When unstrained CdF2 (Fm-3m) is measured, the band gap is 8.0 eV (approximate value). At the HSE06 level, CdF₂ [Pnma] (fixed CaF₂ cell) shows a calculated band gap of 4.71 eV. At the r2SCAN level, Al₆Au₅Ag₃ [Amm2] shows a density of states within about 0.4 eV of the Fermi level of 0.199 states/eV per atom.